Computed values

Calculations on Mg2SnGeN4 in Pc with r²SCAN yield an energy of formation of -0.61 eV per atom. Calculations on a (1 1 0)-oriented surface of Ca2Zn3Sn6 in Cmcm with r²SCAN yield a surface energy of 0.71 J/m².